{"formula": "monoclinic CaAl3BO7", "sg": "P21/c", "xc": "hybrid DFT (HSE06)", "net magnetic moment [μB/atom]": 0.00}